Crystal & Symmetry & System & Functional & DOS near E$_F$ (about ±0.4 eV) [states/eV per atom] \\
\hline
In4NAs2Sb & Pmm2 & C substituting for As (site 1 of 2), 12.5% C & LAK & 0.124 \\